Simulation summary

A W_Ti center in D022 Al3Ti (space group I4/mmm, no. 139) (site fraction 1/9) was studied in optB88-vdW, where its density of states within about 0.4 eV of the Fermi level equals 0.409 states/eV per atom.
Within HISS, wolframite-type VInO4 (space group P2/c, no. 13) is found to have a calculated widest gap near the Fermi level of 3.890 eV and a calculated gap between filled and empty levels of 3.890 eV.